Computed values

- double perovskite OsInCa2O6(010), outermost layer O, subsurface O, from the bulk band edges: HSE ionization potential 6.1 eV
- CrYO3(001) (#62), outermost layer 2 O, subsurface O, from the bulk band edges: HSE ionization potential 6.1 eV
- Sr5Ge2P6(010) (#55), outermost layer Sr, subsurface P, from the bulk band edges: r2SCAN+rVV10 ionization potential 2.1 eV
- AlMgLa3S7(10-10) (#173), outermost layer half a layer of Mg, subsurface S, from the bulk band edges: HSE ionization potential 5.4 eV